Simulation summary

DFT (r2SCAN) run on Al2 Mo1 Nb1 Ti1 [#2], ε_[001] = -1%, uniaxial finished: volume = 16.1 Å³ per atom